Within r²SCAN on r²SCAN+rVV10 geometries, a C atom (bonded to 3 H and N; one of 4 alike) of intact adsorbed Hf(NEtMe)4 on bare Al(111) surface (surface coverage 0.69 nm⁻²) is found to have a ground-state QTAIM charge of C of 0.29 e, a Bader charge of C with the core hole (hole charge included) of -0.81 e, a Bader electrons gained by the adsorbate upon core-hole creation (overestimates the charge transfer) of 0.48 and a difference between the highest and lowest initial-state C 1s shifts of like atoms of 0.37 eV.
Within DFT (r2SCAN), a Pd(Zr) center in monoclinic zirconium dioxide (total magnetic moment 0 μB for q = -2 and 1 μB for q = -3) is found to have a configuration coordinate displacement ΔQ for the -2/-3 transition of 1.75 amu^½ Å and a maximum atomic displacement between charge states -2 and -3 of 0.19 Å.
Within DFT (r2SCAN), NbN (niobium nitride) (Fm-3m) (sheared along [1-10] on the (110) plane with hydrostatic pressure held at 4 GPa, remaining stresses relaxed, stress and strain referenced to the hydrostatically compressed crystal) (remark: in r2SCAN the structure is unstable, or nearly so, even before it's strained) is found to have an enthalpy of deformation (1.4% strain in shear) of 1.9 meV/atom, an enthalpy of deformation (3.5% strain in shear) of 11.5 meV/atom, an enthalpy of deformation (7% strain in shear) of 43.4 meV/atom, an enthalpy of deformation (10.5% strain in shear) of 92.3 meV/atom, an enthalpy of deformation (14% strain in shear) of 151.9 meV/atom and an enthalpy of deformation (17.5% strain in shear) of 217.0 meV/atom.
WCl5 + H2O2 → W(OOH)Cl4 + HCl (gas-phase protonolysis) was studied in transition-state theory with Eckart tunneling on CCSD(T)//ωB97X-D3(BJ) (remark: the same calculation in ωB97M-V missed its lab check on rates; strong spin-orbit coupling is left out; its basis overbinds saddles with such heavy atoms, so the barrier is probably too low), where its log10 k_HPL at 100 °C (k in cm³/molecule/s) equals -15.9, its log10 k_HPL at 200 °C (k in cm³/molecule/s) equals -15.5, its log10 k_HPL at 300 °C (k in cm³/molecule/s) equals -15.2 and its log10 k_HPL at 400 °C (k in cm³/molecule/s) equals -15.0.